First-principles data

r2SCAN predicts that the Te_O defect in monoclinic hafnium oxide (O site with Hf coordination number 4 and average bond distance 2.20 Å, supercell moment 0 μB for charge +6, 1 μB for charge +5) (remark: it has rearranged away from the named sites; one charge is never the lowest (negative U); an unsure charge correction; one vibration describes it poorly; such barriers missed their lab check, and real ones can be far lower) has a classical capture barrier from the configuration-coordinate curves (electron capture at charge +6) of 1.74 eV and a Marcus capture barrier (electron capture at charge +6) of 0.67 eV.

DD-r2SCAN gives the V_C–V_Si pair in 4H-silicon carbide (on the hexagonal site of Si and the quasi-cubic site of C, magnetic moment 2 μB at charge 0 and 1 μB at charge -1, metastable configuration at charge -1) (remark: the spin is unsure; from an extrapolated curve; such barriers missed their lab check, and real ones can be far lower) a classical capture barrier from the configuration-coordinate curves (electron capture at charge 0) of 0.53 eV.